Simulation summary

crystal; space group; case; functional; electron work function [eV]
titanium lead telluride Ti₆PbTe; Pm3̄; (100) face; r²SCAN+rVV10; 3.8